Calculated properties

| crystal | symmetry | case | functional | remark | result |
|---|---|---|---|---|---|
| hexagonal GaN | - | beryllium–vacancy defect pair (Be_Ga–v_Ga), charge -1, spin 3/2, about C1 symmetry, nucleus: Ga with 4 N at 1.93 to 1.96 Å, 4.75 Å from the atom with the most spin | r²SCAN on HSE06 geometries | - | nuclear quadrupole coupling constant (NQCC) of gallium-69 11.2 MHz; local spin population from Voronoi analysis -0.006 electrons |
| beta-Ga2O3 | - | hafnium–zinc defect pair (Hf_Ga–Zn_Ga), charge +1, spin 1/2, on the Ga site with 4 O at a mean 1.84 Å and the Ga site with 6 O at a mean 2.00 Å, about C1 symmetry, nucleus: Ga with 6 O at 1.92 to 2.06 Å, 2.02 Å from the atom with the most spin | DFT-HSE06 | the sign means little, as η is near 1 | nuclear quadrupole coupling constant (NQCC) of gallium-69 10.1 MHz; asymmetry parameter η 0.98 |
| HfZrO4 | Pc | gallium–vacancy defect pair (Ga_Hf–v_O), polar orthorhombic phase, Hf and Zr in alternate (001) planes, charge -2, spin 1/2, on the O site with 2 Hf and 1 Zr at a mean 2.11 Å, about C1 symmetry, nucleus: Ga with 2 O at 1.97 to 2.04 Å, part of the defect, 3.05 Å from the atom with the most spin | PBEsol on HSE06 geometries | - | nuclear quadrupole coupling constant (NQCC) of gallium-69 -35.6 MHz; local spin population from Voronoi analysis 0.210 electrons |